Simulation summary

| crystal | symmetry | theory | density ρ [g/cm^3] | E<sub>compound</sub> − E<sub>competing</sub> phases [meV per atom] | E<sub>coh</sub> per atom [eV/atom] | Fermi-level density of states [per eV per atom] |
|---|---|---|---|---|---|---|
| intermetallic Ta<sub>2</sub>WNi<sub>9</sub> | I4/mmm | r2SCAN | 12.53 | 8 | 5.72 | 0.42 |